formula	symmetry	system	method	remark	result
non-crystalline In–Ga–Zn oxide with [In]:[Ga]:[Zn] = 2:1:1	-	O atom (bonded to 2 In and 1 Ga; 1.78 Å from the defect) at interstitial H (charge -1; as a hydroxyl; nearest metals Zn at 2.5 Å, Ga at 2.8 Å, In at 2.8 Å, In at 3.0 Å and In at 3.0 Å)	LAK on r²SCAN geometries	such values missed their lab check; a learned potential made the glass; it may ionize in a larger cell; metals trap two of the electrons, and in HSE06 such forms are almost never as stable as charge +1	¹⁷O quadrupolar coupling constant C_Q -3.92 MHz
amorphous InGaZnO4 (cooled at 3 K/ps)	-	O atom (bonded to 1 Ga and 3 Zn at 1.88 to 2.13 Å), defect-free, quenched sample 1	DFT-r2SCAN	such values missed their lab check; a learned potential made the glass	¹⁷O quadrupolar coupling constant C_Q 2.30 MHz; η (EFG) 0.41
N2H4(a) → NH2NH(a) + H(a) on the Mo(110) surface with a preadsorbed bromine density of 3.6 atoms/nm²	-	in-plane cell area 1.12 nm²	r²SCAN+rVV10//rev-vdW-DF2	not checked against measurements	ΔE of reaction with adsorbates at infinite separation -1.10 eV
monoclinic HfO2	P21/c	interstitial Si	DFT-r2SCAN	-	net atomic charge of Si from Bader analysis, defect charge state +4 3.29 e; net atomic charge of Si from Bader analysis, defect charge state +2 2.05 e; net atomic charge of Si from Bader analysis, defect charge state 0 0.87 e